GAM run on MgTiAuAg (110) surface [F-43m, #216], 6.8 Å thick film (remark: doubtful: it includes the strain energy of another functional's geometry) finished: surface formation energy = 1.35 J/m^2
DFT-PBEsol run on Ir2CoPt (11-20) surface [R3m, #160], 6.7 Å thick film finished: surface formation energy = 2.88 J/m^2
DFT-PBEsol run on V5MoMn4 (101) surface [P4/mmm, #123], 8.5 Å thick film finished: surface formation energy = 3.59 J/m^2
DFT-PBEsol run on TaFeB4 (11-20) surface [P6/mmm, #191], 7.7 Å thick film finished: surface formation energy = 2.93 J/m^2
MS0 run on ScIn2AlN4 (100) surface [I-4, #82], 4.8 Å thick film (remark: doubtful: it includes the strain energy of another functional's geometry) finished: surface formation energy = 2.08 J/m^2
DFT-PBEsol run on RuIr2Co (010) surface [Cm, #8], 6.7 Å thick film finished: surface formation energy = 3.40 J/m^2
DFT-HSE06 run on Ga2Te5 (digallium pentatelluride) [I4/m, #87], (101) surface plane, 15.4 Å thick film finished: surface formation energy = 0.25 J/m^2
vdW-DF3-opt2 run on Hf2ZrC3 (110) surface [I4/mmm, #139], 9.3 Å thick film (remark: doubtful: it includes the strain energy of another functional's geometry) finished: surface formation energy = 2.07 J/m^2
DFT-r2SCAN run on Sr6Pt2Au [P-31m], (11-20) surface, 14.8 Å film finished: surface formation energy = 0.62 J/m^2
MACE-MPA-0 (machine-learned potential) run on In4GaAs5 [I-4], (100) surface, 14.2 Å film finished: surface formation energy = 0.70 J/m^2
DFT-HSE06 run on Nb4RhPt3 (110) surface [P4/mmm, #123], 3.9 Å thick film (remark: doubtful: it includes the strain energy of another functional's geometry) finished: surface formation energy = 2.51 J/m^2
EAM (force field) run on TiAl5 [C2/m], (010) surface, 12.8 Å film finished: surface formation energy = 0.93 J/m^2
PET-MAD-S 1.6 (machine-learned potential) run on Sr2AuCu (010) surface [P2_1/m, #11], 6.7 Å thick film finished: surface formation energy = 0.69 J/m^2
r²SCAN+SOC run on Hf4ZrC5 [I4/mmm], (110) surface, 4.6 Å film (remark: doubtful: it includes the strain energy of another functional's geometry) finished: surface formation energy = 1.92 J/m^2
DFT-PBEsol run on PbClI (100) surface [P4/nmm, #129], 14.2 Å thick film finished: surface formation energy = 0.11 J/m^2
DFT-r2SCAN run on WPtNi (110) surface [I4mm, #107], 9.6 Å thick film finished: surface formation energy = 2.80 J/m^2